Crystal & Symmetry & Method & Computed least direct gap [eV] \\
\hline
LiSbO$_{3}$ (lithium antimonate) & Pnna, #52 & HSE & 4.28 \\